Simulation summary

We ran rev-vdW-DF2 on BH₃ on Mo(321) and found that its smallest bond length between B of the adsorbate and Mo of the surface is 2.36 Å, its smallest bond length between H of the adsorbate and Mo of the surface is 1.90 Å and its maximum B-H bond length within the adsorbate is 1.39 Å. When aniline adsorbed on Cu2O(100) with 5.6 bridging OH per nm² (a model of copper's native oxide) (1.43 nm² cell, gas at 10 Pa) is calculated with transition-state theory on r2SCAN+rVV10 (remark: not checked against measurements), the log10 of the equilibrium site occupancy (fraction of sites) by the intact molecule at 250 °C, neglecting reactions is -5.3. When the reaction CH3C(C)C(CH)CH3* → CH3C(C)C(C)CH3* + H* on Ru(10-11) is calculated with RPBE//rev-vdW-DF2, the Ea from the adsorbed reactant is 0.40 eV. We ran HSE06 on F on O's site in amorphous InGaZnO4 of low density (5.24 g/cm³) (at an O site originally bonded to Ga at 1.86 Å, Ga at 1.88 Å, Zn at 2.04 Å) (remark: a learned potential made the glass; not checked against measurements; one site in one model) and found that its O-vacancy filling reaction energy vs. ½F₂ (q_empty = 0, q_filled = +1, EF at CBM, favorable below zero) is -4.74 eV and its O-vacancy filling reaction energy vs. ½F₂ (q_empty = +2, q_filled = +1, EF at CBM, favorable below zero) is -4.28 eV.